Computed values

Within SevenNet-l3i5 (machine-learned potential), Au replacing Mg (AuMg) in cubic ZnCuLaMg (space group F-43m, no. 216) (substituted fraction x = 1/8) is found to have a substitution energy E_sub of -0.4 eV. A neutral vacant Cd site (VCd) in hexagonal ZnCdMgO3 (space group P6_3mc, no. 186) (cell size N_atoms = 48) was studied in r²SCAN, where its average outward relaxation of the first-neighbor shell around the defect equals 0.097 Å and its displacement d_max of the most displaced host atom equals 0.294 Å. Within PET-OMat-S (machine-learned potential), tetragonal SnRhIrLaP (100) (space group P4/nmm, no. 129) (thickness t = 8.2 Å) is found to have a surface energy per unit area of 0.8 J m-2. A neutral Fe-on-Ni antisite defect (FeNi) in monoclinic NiCoFe2 (space group Cm, no. 8) (vs. pure elements, 36 atoms/cell) was studied in GGA-PBEsol, where its energy of formation equals 0.0 eV.